Computed values

monoclinic SrScO (strontium scandium oxide) in P2/m / DFT-r2SCAN / E$_{f}$: -2.0 eV per atom
monoclinic YNi$_{2}$C$_{2}$ (yttrium nickel carbide) in Pm / DFT-r2SCAN / density ρ: 6.48 g/cm³ / E$_{hull}$ (compound itself excluded from the hull): 37 meV atom⁻¹ / atomization energy per atom: 6.06 eV per atom / DOS(E$_{F}$): 0.43 per eV per atom
tetragonal Ta$_{3}$Mo$_{3}$C (tantalum molybdenum carbide) in P4mm, NM calculation / DFT-r2SCAN / E$_{f}$: -0.2 eV per atom
triclinic ZnRh$_{2}$O$_{5}$ (zinc rhodium oxide) in P$\bar{1}$ / DFT-r2SCAN / average volume per atom: 12 Å3/atom
tetragonal GdTi$_{4}$Fe$_{5}$ intermetallic in P4/m, (100) surface / DFT-r2SCAN / work function φ: 2.8 eV
rhombohedral LiMgH$_{3}$ (lithium magnesium hydride) in R3c, (11$\bar{2}$0) surface / DFT-r2SCAN / surface energy γ: 0.7 J m⁻²
orthorhombic SrIrO$_{4}$ (strontium iridium oxide) in Pbcm / DFT-r2SCAN / largest atomic magnetic moment: 0.84 Bohr magnetons / magnetisation μ$_{0M}$: 0.00 T / energy gain of the FM state over the most stable alternative spin configuration: -9 meV per magnetic atom
monoclinic PdCuP$_{2}$O$_{7}$ in Cc / r2SCAN+rVV10 / modulus of rigidity: 38.2 GPa / Young's modulus: 100 GPa
TaW2N5 in P21/c / DFT-r2SCAN / calculated E$_{g}$^dir: 1.08 eV
orthorhombic VO (vanadium oxide) in Cmcm / r2SCAN+U / density ρ: 5.57 g/cm³ / E$_{hull}$ (compound itself excluded from the hull): 34 meV atom⁻¹ [measured: VO (Fm-3m): density = 5.758 g/cm³]
orthorhombic CuBO$_{3}$ in Pmma / r2SCAN+U+rVV10 / E$_{f}$: -1.5 eV per atom
GdCuZn2Cr8S16 in R3m / DFT-r2SCAN / E$_{f}$: -1.1 eV per atom
orthorhombic Nb$_{3}$Ge$_{5}$ (niobium germanide) in Immm, NM calculation / DFT-r2SCAN / average volume per atom: 17 Å3/atom
triclinic RuCoLaBaO$_{6}$ in P$\bar{1}$ / r2SCAN+U / density ρ: 6.73 g/cm³ / E$_{hull}$ (compound itself excluded from the hull): 39 meV atom⁻¹
monoclinic NbRuLiNaO$_{6}$(010) surface in Pc / DFT-r2SCAN / surface energy γ: 1.2 J m⁻²
monoclinic Fe$_{2}$Si$_{2}$O$_{7}$ in C2/m / r2SCAN+U / average potential for lithium uptake down to 1.5 V: 2.19 V / specific capacity for lithium down to 1.5 V: 575 mAh/g / ΔV/V (Li half-cell, discharged to 1.5 V): 39 % / proportion of total capacity available from complete Fe reduction: 100 %
rhombohedral SrIn$_{2}$RuO$_{6}$ (strontium indium ruthenium oxide) in R3 / DFT-r2SCAN (remark: the magnetic order is undecided) / largest atomic magnetic moment: 1.36 Bohr magnetons / magnetisation μ$_{0M}$: 0.19 T / absolute spin polarisation at the Fermi level: 97 % / energy gain of the FM state over the most stable alternative spin configuration: 0.0 meV per magnetic atom
YCo in Pnma / DFT-r2SCAN / net magnetic moment μ: 0.0 μB/atom [measured: YCo (amorphous): saturation moment per atom = 0.3 μB (film, 4.2 K)]
FeZrO4 in P1 / r2SCAN+U / net magnetic moment μ: 0.0 μB/atom
Ti2Ni3As4 in P-3m1 / r2SCAN+rVV10 / E$_{f}$: -0.6 eV per atom
ScNbOSe3 in P-1 / r2SCAN+rVV10 / average volume per atom: 19 Å3/atom
tetragonal LaCrCoSi$_{2}$ (lanthanum chromium cobalt silicide) in P4/nmm, (102) surface / DFT-r2SCAN / surface energy γ: 1.5 J m⁻²
CaPd2O2(SeO4) in P-1 / DFT-r2SCAN / density ρ: 5.20 g/cm³ / E$_{hull}$ (compound itself excluded from the hull): 84 meV atom⁻¹ / atomization energy per atom: 4.23 eV per atom / DOS(E$_{F}$): 0.06 per eV per atom
trigonal NiIn$_{2}$Te$_{4}$ (nickel indium telluride) in P$\bar{3}$m1 / DFT-r2SCAN / net magnetic moment μ: 0.0 μB/atom